With PBEsol, we obtain for Zr$_{2}$Hf$_{4}$Mg$_{3}$ (space group P$\bar{1}$) (pressure: 4 GPa) a cell volume per atom of 21.2 Å³/atom.